hydroxylated α-cristobalite SiO2(101) (single silanols, 4.9 OH/nm²), band of the Si-O stretch of OH bonded to Si (mixed with the bend of OH bonded to Si; the lower in wavenumber of 2 such; one mode per cell) at the reacting site after the step Hf-O-H* + SiH3(NiPr2) → Hf-O-SiH3* + HNiPr2 (earlier: HfCl4 binds at O-H and loses Cl as HCl, then H2O replaces the grafted group's Cl with OH, releasing HCl (three times)), 1.6 nm² cell by rev-vdW-DF2 (remark: the product may have lower forms) => mean length of the stretching bonds 1.629 Å